Calculated properties

| Crystal | Case | Functional | Remark | Result |
|---|---|---|---|---|
| gas-phase reaction Al(CH3)F2 → AlF2 + CH3 | - | a collision-limit estimate on PBE0-D3(BJ) with Lindemann falloff | not checked against measurements | upper bound on the rate constant as log10(k/s⁻¹), 300 °C, 100 Pa N$_2$ -14.0 |
| bare TiN(100) | reaction [C4H10O3P]* + Ru(chd)(CO)3 → [C4H10O3P]Ru(chd)(CO)2* + CO (Ru(chd)(CO)3 = tricarbonyl(1,3-cyclohexadiene)ruthenium) at a full inhibitor layer of butylphosphonic acid (bound by BuPO3H2 → PC4H10O3* + ½ H2; 5.6 per nm²), less one molecule per cell,, 1.78 nm² cell, gas at 10 Pa | transition-state theory on r2SCAN+rVV10 | not checked against measurements; from a constrained structure, not a true saddle; with estimated vibrations | log10 of the frequency factor for reaction of the adsorbed molecule in s⁻¹ at 250 °C 11.3; log10 of the rate constant from the adsorbed state in s⁻¹ at 250 °C -30.2 |
| diffusion of boron along the Σ3 (112)[1-10] symmetrical tilt grain boundary in body-centered cubic tungsten | - | r²SCAN | this method missed its lab check | energy difference between interstitial B and the most stable state of B there 0.00 eV |
| H-terminated Si$_{0.5}$Ge$_{0.5}$(100)-(2×1) surface with one H per dimer atom | etch step (*Ge)2(*SiH)GeH + HF(g) → (*Ge)2GeHF + *SiH2 (HF breaking the Ge-Si dimer bond), 1.22 nm² cell | RPBE//r2SCAN+rVV10 | not checked against measurements; one random arrangement of the alloy | E$_{ads}$ before reaction (negative = bound) 0.04 eV; ΔE from the separated reactants to the product -0.12 eV |
| Si(100)-(2×1), with one H on each dimer atom | I atom (in HfI3; bonded to Hf; one of 3 alike) of the adsorbed product of the step Si-H* + HfI4 → Si-HfI3* + HI, coverage 0.85 per nm² | r2SCAN ΔSCF on r2SCAN+rVV10 geometries | its lab check passed, but had no case like this; the product may have lower forms | iodine 3d5/2 ionisation energy referred to the adsorbate-free surface's vacuum level after calibration against a single measured line 624.99 eV |
| Al(acac)(CH3)2 adsorbed on Ru(0001) | acac: acetylacetonate | r2SCAN+rVV10//rev-vdW-DF2 | the same calculation in rev-vdW-DF2 missed its lab check on binding energies; a pose with a barely broken bond is lower; some starts fell apart, so it may be short-lived | Gibbs free energy change on adsorption (harmonic) at 200 °C and 10 Pa -1.19 eV; Gibbs free energy change on adsorption (harmonic) at 300 °C and 10 Pa -0.84 eV; Gibbs free energy change on adsorption (harmonic) at 400 °C and 10 Pa -0.49 eV |
| zincblende Al$_{0.83}$Sc$_{0.17}$N with 4.17% Gd cation substitution | stress-free, one quasi-random Al38Sc8Gd2N48 cell | r2SCAN+rVV10 | - | V per cation 22.59 Å^3 |
| F impurity replacing O at the 180° DW on (100) in the polar o-phase (Pca2_1) of HfO$_2$ | with the tetragonal pattern reversed and the polar layers in register, charge +1, defect at (0.25, 0.75, 0.25) of the non-polar parent's cell, 3-fold O site, one defect per 51 Å² of wall, wall moving with oxygen crossing the cation plane | PBEsol on r2SCAN+rVV10 geometries | not checked against measurements; the wall slides freely from some places; uncorrected for its images' field, which can attract the wall | largest overall uphill energy for the domain wall to get past the defect, easier of the two directions 0.394 eV; overall energy barrier for the domain wall to pass the defect, harder direction 0.396 eV |
| gas-phase reaction Zr(OiPr)4 + H2O → Zr(OH)(OiPr)3 + iPrOH | - | ωB97M-V//PBE0-D3(BJ) | not checked against measurements; a structure keeps a stray imaginary mode | reaction enthalpy ΔH$_r$ at T = 298 K 10.7 kJ/mol; Gibbs free energy of reaction at 298 K and 1 bar -1 kJ/mol; Gibbs free energy of reaction at 500 K and 1 bar -10 kJ/mol; Gibbs free energy of reaction at 700 K and 1 bar -19 kJ/mol |
| A15 Nb$_3$Ir | r2SCAN structure | r²SCAN | - | Fermi velocity averaged over the Fermi surface 4.88 ×10⁵ m/s |
| Mo(110) (clean surface) | MoCl5 adsorbed on a full inhibitor layer of 1-octanethiol (bound by OctSH → C8H17S* + ½ H2; 5.9 per nm²), less one molecule per cell,, 1.54 nm² cell | transition-state theory on rev-vdW-DF2//r2SCAN+rVV10 | not checked against measurements; each molecule is taken to wait as the bound ion; it binds more strongly between the inhibitors; the adsorbed precursor is ionized, so this holds only at about one per cell; the reference layer relaxed to a lower form; with estimated vibrations | Arrhenius activation energy for molecular desorption (400 °C) 1.08 eV; log10(k$_{des}$/s⁻¹) for molecular desorption at 250 °C 6.4; log10(k$_{des}$/s⁻¹) for molecular desorption at 400 °C 8.8; log10(k$_{des}$/s⁻¹) for molecular desorption at 550 °C 10.2 |
| H-saturated Ge(100)-2×1 (two H per dimer, one on each Ge) | band of the umbrella of CH3 bonded to N (6 modes per cell) at the reacting site after the step Ge-H* + Hf(NMe2)4 → Ge-Hf(NMe2)3* + HNMe2, 1.3 nm² cell | r2SCAN+rVV10 | the product may have lower forms | ω$_{harm}$ (lowest mode of the band) 1423 cm-1; ν̃_harm of the band's highest-wavenumber component 1456 cm-1; harmonic vibrational frequency for an electric field normal to the surface 1453 cm-1; harmonic IR band position for light polarized parallel to the surface 1443 cm-1 |
| anatase TiO$_2$ | strontium substitutional on titanium | DD-RSH-CAM | - | nearest-neighbour distance d$_{NN}$ of Sr (neighbour: O), charge 0 2.23 angstrom; Δr(Sr) from the lattice site, q = 0 0.50 angstrom; nearest-neighbour distance d$_{NN}$ of Sr (neighbour: O), charge -2 2.23 angstrom; Δr(Sr) from the lattice site, q = -2 0.00 angstrom |
| CHNHC adsorbate on Ni(111) | - | RPBE//rev-vdW-DF2 | the same calculation in rev-vdW-DF2 missed its lab check | formation energy referenced to gas-phase CH$_4$, NH$_3$ and H$_2$ 4.65 eV |
| the (-301) twin boundary in monoclinic HfO2 | - | PBEsol | not checked against measurements; a lower structure may exist | W$_{sep}$ (work of separation) 2.48 J/m2 |
| InGaZnO$_4$ (amorphous, low density, 5.53 g/cm³) | Zn atom (bonded to 4 O; to 5 O without the defect; 3.98 Å from the defect) at an O vacancy holding one H (charge +1; as H on metal; the missing O was bonded to 1 Ga and 2 Zn; nearest metals Ga at 1.7 Å, Zn at 1.8 Å, Zn at 2.4 Å, Zn at 3.3 Å and Zn at 3.4 Å) | HSE06 on r2SCAN geometries | such values missed their lab check; a learned potential made the glass; the sign means little, as η is near 1 | ⁶⁷Zn NMR quadrupolar coupling parameter C_Q 22.6 MHz |
| wurtzite AlN with Mg on 16.7% of the cation sites and Ta on 8.33% of the cation sites | (0001) film at -1% biaxial strain, one quasi-random Al36Mg8Ta4N48 cell, uniform polarization reversal through the layered hexagonal structure | LDA | the same calculation in r2SCAN+rVV10 missed its lab check; real films switch at far lower fields | intrinsic E$_c$ from the steepest slope of the path (forward) 33.0 MV/cm; intrinsic coercive field from the maximum slope of the switching path, backward 31.4 MV/cm |
| CoCl$_2$(10-14) surface with one added formula unit of CoCl$_2$ | reaction Co* + 2 Cl* + 2 H(Me2amd)(g) → Co(Me2amd)2(g) + 2 HCl(g) (Me2amd = N,N'-dimethylacetamidinate) at the added Co atom (originally bonded to 4 Cl), 1.49 nm² cell | r2SCAN+rVV10 | this method missed its lab check on which materials etch; another spin state is close in energy | net reaction energy per atom removed 2.03 eV |
| gas-phase reaction SiCl3(CH2CH2CH3) + Si(OH)(OSiH3)3 → SiCl2(OH)(CH2CH2CH3) + SiCl(OSiH3)3 | second reactant: a molecular model of a lone silanol; surface modeled: silica | ωB97X-D3(BJ) | - | length of the newly formed Si–O bond in the first product 1.63 angstrom; Mayer bond order of the new Si-O bond in the first product 1.30; Hirshfeld atomic charge of silicon in product 1 0.42 e; newly formed Si–Cl bond distance in product 2 2.06 angstrom; MBO(Si–Cl) for the new bond in the second product 1.12; Hirshfeld charge q(Si) at the reaction site of product 2 0.57 e |
| free-standing wurtzite (P6_3mc) AlN(0001) slab with 4 cation layers | 2×2 cell, with 3 × (F⁻ added on the positive face and H⁺ added on the negative face) per 33 Å² cell | LDA on r2SCAN+rVV10 geometries | not checked against measurements; sensitive to the arrangement of H | difference in vacuum energy level, positively poled face minus negatively poled face 4.83 eV |
| gaseous Mo(NtBu)H | name: (tert-butylimido)hydridomolybdenum | PBE0-D3(BJ)//ωB97X-D3(BJ) | not checked against measurements; a ground state's spin is unsure | adiabatic electron affinity EA_ad 0.64 eV; vertical detachment energy (VDE) of the anion 0.66 eV |
| Al atom inserted into amorphous Mo$_2$C | relaxed from the largest voids, mean over sites | r²SCAN | a learned potential made the glass | Q$_B$(Al) at the TS of the lowest-E$_a$ hop 1.67 e; volume enclosed by the zero-flux surfaces around Al at the lowest-barrier hop's saddle point 6.8 Å^3; atomic magnetic moment of Al at the saddle of the minimum-barrier hop 0.0 μ_B; NN distance of Al (saddle point, lowest-barrier hop) 2.17 angstrom |
| ligand substitution in aqueous medium ([NbO(OH)3(H2O)2] + C2H2O4 ⇄ [NbO(C2O4)(OH)(H2O)2] + 2 H2O) | ligand, in any protonation state: oxalate | ωB97M-V/SMD//B3LYP-D4 with no outer waters | not checked against measurements, and ωB97M-V/SMD's mean absolute error on binding constants is 8.1 log units | log K at 25 °C 8.7; Δ$_r$G⦵(25 °C) -49.6 kJ/mol |
| CH$_3$CHCH$_2$/NiSi$_2$(111) (Si-terminated) | - | r2SCAN+rVV10//rev-vdW-DF2 | the same calculation in rev-vdW-DF2 missed its lab check on binding energies | Gibbs free energy change on adsorption (harmonic) at 200 °C and 10 Pa 0.13 eV; Gibbs free energy change on adsorption (harmonic) at 300 °C and 10 Pa 0.40 eV; Gibbs free energy change on adsorption (harmonic) at 400 °C and 10 Pa 0.68 eV |